When I41md NbAs(103) on Fm-3m Mg2Sn(111), fit 2 is calculated with r2SCAN+rVV10, the minimum atom–atom distance between film and substrate is 2.61 Å and the interfacial dipole shift is 1.59 eV.